Crystal & Symmetry & Functional & Screening parameter [Å⁻¹] \\
\hline
defect stannite zinc gallium selenide & I-42m, #121 & a fit to the RPA's screening (on r2SCAN's bands) & 1.21 \\